Computed values

LaCr4Se8 (R-3m, No. 166), H_i (q = 0) defect, 26-atom cell by HSE06 → net spin moment of the cell 23.01 μB, largest spin moment on one atom 3.099 μB
Tl2Cu2SnSe4(110) slab (Fmm2, No. 42), 16.0 Å film by HSE06 → ionization energy 5.83 eV
GaAl5P3Sb3 (Pmm2, No. 25), Ga_P (q = 0) defect (site 2 of 2), 24-atom cell, from the pure elements by r²SCAN → defect formation energy 3.10 eV
Ga2Al2P3Sb (Amm2, No. 38), V_Ga (q = 0) defect (next to 2 P and 2 Sb), 32-atom cell, from the pure elements by r²SCAN+D4 (remark: doubtful: it includes the strain energy of another functional's geometry) → defect formation energy 2.44 eV
BaSrMg10Ni4 (C2/m, No. 12) by PET-OMat-S (machine-learned potential) → bulk modulus 40 GPa
UO3(100) slab (P2_12_12_1, No. 19), 13.0 Å film by HSE06 → surface energy 0.56 J/m2
TiV5(100) slab (Cmmm, No. 65), 6.5 Å film by HSE06 → work function 5.00 eV
Ba2PdSe(11-20) slab (R-3m, No. 166), 6.8 Å film by mBEEF → ionization energy 3.23 eV
SiGe (P-4m2, No. 115), Bi_Ge defect (next to 4 Si), 1 in 32 by r²SCAN (remark: doubtful) → substitution energy 1.64 eV
Ru4Ir5 (I4/mmm, No. 139) by r²SCAN+SOC → energy of formation -0.03 eV/atom
Pt3Au2, (0001) film, about 12 Å thick ({111} on the underlying cubic axes), with Pd for the outermost Pt by HSE06 → calculated band gap 0.00 eV
CaYCu2Ga4(110) slab (Amm2, No. 38), 5.3 Å film by PBEsol → work function 3.93 eV
Zn3SSeTe (Pm, No. 6) by PBEsol+D3(BJ) → calculated widest gap near the Fermi level 1.093 eV, calculated gap between filled and empty levels 1.093 eV
Sc8ZnCuSe2S4 (C2/m, No. 12) by N12 → calculated band gap 0.00 eV
gamma-TiAl, Y_Ti defect, 1 in 16 by r²SCAN+SOC → density of states within about 0.4 eV of the Fermi level 0.818 states/eV per atom
MgAs2O6 (P-31m, No. 162) by PBEsol → lowest optical phonon at the zone centre (negative if imaginary) 189.8 cm⁻¹, mean electronic relative permittivity 3.741, long-wavelength refractive index (mean over directions) 1.934, birefringence (extraordinary less ordinary index) -0.231
Nb2MoNi (P4/mmm, No. 123), Ta_Nb defect, 1 in 16 by PBEsol (remark: doubtful: the result may have an error that comes from the set-up or the analysis) → substitution energy -0.21 eV
FeAl6 (Cmcm, No. 63), Ga_Al defect (site 2 of 3), 1 in 24 by r²SCAN+rVV10+SOC (remark: doubtful: it includes the strain energy of another functional's geometry) → substitution energy 0.16 eV
MgRh6Si4 (P-6m2, No. 187), V_Rh (q = 0) defect (5-fold site), 33-atom cell by HISS → density of states within about 0.4 eV of the Fermi level 0.252 states/eV per atom
Sc3InO (R-3m, No. 166) by LDA → density of states within about 0.4 eV of the Fermi level 0.703 states/eV per atom
YPt5As (P4/mmm, No. 123), Pt_As (q = 0) defect, 28-atom cell, from the pure elements by LDA → defect formation energy 2.02 eV
Si7C5 (Pm, No. 6) by GFN1-xTB (tight binding) → density of states within about 0.4 eV of the Fermi level 0.171 states/eV per atom
TiWSi (Pnma, No. 62) by PBEsol+DMFT → largest lasting moment of a d shell in the paramagnet 0.096 μB, largest instantaneous moment of a d shell 1.599 μB, mass enhancement of the quasiparticles 1.089
Ca4FePtO8 (Cmmm, No. 65) by CHGNet 0.3.0 (machine-learned potential) → volume 12.9 Å³/atom